First-principles data

[the RPA on formation and cohesion (on r2SCAN's orbitals)] SnMo6S8 [R-3]: cohesive energy E_coh from ACFDT-RPA = 4.93 eV atom⁻¹